Calculated properties

| compound | system | functional | remark | ΔV (top vacuum − bottom vacuum) [mV] | interlayer shear mode (SM) frequency for rigid layers [cm⁻¹] | rigid-layer breathing mode frequency [cm⁻¹] | atom-averaged electrostatic potential of the upper layer minus that of the lower layer [mV] |
|---|---|---|---|---|---|---|---|
| a parallel bilayer of GaSe in AbbA BccB stacking | sites lettered from the bottom, anions in capitals | rev-vdW-DF2 | not checked against measurements | -24.9 | 13.3 | 24.8 | -25.4 |